Relaxed structures from a DFT study of these cases:
- bis(ethylcyclopentadienyl)ruthenium adsorbed on Ge(100)-(2×1), with one H on each dimer atom
- the reaction Ge-H* + Ru(EtCp)2 → Ge-Ru(EtCp)* + EtCpH (Ru(EtCp)2 = bis(ethylcyclopentadienyl)ruthenium) on Ge(100)-(2×1), with one H on each dimer atom
- the reaction Ru(EtCp)2 → Ru(EtCp)* + EtCp* (with further changes of bonds; Ru(EtCp)2 = bis(ethylcyclopentadienyl)ruthenium) on Ge(100)-(2×1), with one H on each dimer atom

They can include metastable forms and reference structures, such as a clean host or a free molecule. Learned potentials proposed many of the starting structures, and made any amorphous part.

A slab (C14Ge56H42Ru), relaxed in r2SCAN+rVV10 with the first 32 atoms held:
113
Lattice="11.3135 0 0 0 11.3135 0 0 0 32.5" pbc="T T F"
H 3.677 0.849 6.007
H 9.331 0.846 6
H 4.808 1.98 6.007
H 10.467 1.982 6
H 0.846 3.674 6
H 6.505 3.677 6.007
H 1.982 4.811 6
H 7.637 4.808 6.007
H 3.674 6.503 6
H 9.334 6.505 6.007
H 4.811 7.639 6
H 10.465 7.637 6.007
H 0.849 9.334 6.007
H 6.503 9.331 6
H 1.98 10.465 6.007
H 7.639 10.467 6
Ge 2.828 0 6.937
Ge 8.485 0 6.937
Ge 0 2.828 6.937
Ge 5.657 2.828 6.937
Ge 2.828 5.657 6.937
Ge 8.485 5.657 6.937
Ge 0 8.485 6.937
Ge 5.657 8.485 6.937
Ge 1.414 1.414 8.352
Ge 7.071 1.414 8.352
Ge 4.243 4.243 8.352
Ge 9.899 4.243 8.352
Ge 1.414 7.071 8.352
Ge 7.071 7.071 8.352
Ge 4.243 9.899 8.352
Ge 9.899 9.899 8.352
Ge 11.291 0.022 9.759
Ge 8.506 2.809 9.758
Ge 2.805 2.852 9.758
Ge 0.021 5.635 9.757
Ge 5.634 5.679 9.759
Ge 2.852 8.461 9.756
Ge 8.464 8.507 9.758
Ge 5.68 11.29 9.756
Ge 4.243 1.412 11.078
Ge 7.07 4.244 11.086
Ge 9.9 7.07 11.084
Ge 1.417 9.897 11.08
Ge 9.898 1.418 11.253
Ge 1.411 4.243 11.254
Ge 4.241 7.07 11.256
Ge 7.072 9.9 11.253
Ge 2.829 0 12.439
Ge 5.656 2.823 12.44
Ge 8.484 5.66 12.449
Ge 0.006 8.481 12.442
Ge 8.485 0.003 12.711
Ge 11.31 2.831 12.716
Ge 2.824 5.656 12.716
Ge 5.657 8.485 12.712
Ge 1.496 1.329 13.995
Ge 6.988 1.498 14.004
Ge 4.321 4.152 13.993
Ge 9.813 4.329 14.008
Ge 7.15 6.99 14.008
Ge 1.33 7.153 14.012
Ge 9.988 9.819 13.988
Ge 4.16 9.983 13.996
Ge 5.125 0.529 15.261
Ge 3.355 2.291 15.257
Ge 7.946 3.366 15.264
Ge 6.173 5.124 15.254
Ge 10.774 6.193 15.272
Ge 9.018 7.971 15.255
Ge 2.304 9.019 15.262
Ge 0.534 10.78 15.256
H 3.09 5.837 16.621
H 5.506 0.15 16.703
H 2.96 2.66 16.696
H 8.32 2.99 16.709
H 5.757 5.512 16.681
H 11.139 5.81 16.716
H 8.657 8.396 16.688
H 2.711 8.646 16.697
H 0.152 11.159 16.698
H 5.923 8.219 17.02
C 3.035 5.76 17.698
H 7.658 6.288 17.65
C 5.75 8.196 18.087
H 4.487 4.119 18.171
H 1.506 7.304 18.245
H 4.152 9.741 18.374
C 3.779 4.857 18.519
C 2.196 6.534 18.555
C 7.597 6.451 18.729
C 4.814 9.004 18.802
H 8.52 6.979 19.002
C 6.439 7.355 19.021
H 6.682 4.535 19.121
Ru 4.279 6.908 19.073
H 8.45 4.525 19.236
C 7.552 5.108 19.447
C 3.409 5.067 19.885
C 2.427 6.109 19.899
C 4.912 8.665 20.185
C 5.909 7.65 20.318
H 7.481 5.234 20.529
H 1.944 6.512 20.775
H 4.925 3.955 20.858
H 4.337 9.1 20.988
H 3.305 3.343 21.11
C 3.895 4.266 21.052
H 6.228 7.198 21.245
H 4.365 5.938 22.342
C 3.815 4.997 22.386
H 2.781 5.227 22.651
H 4.233 4.388 23.189
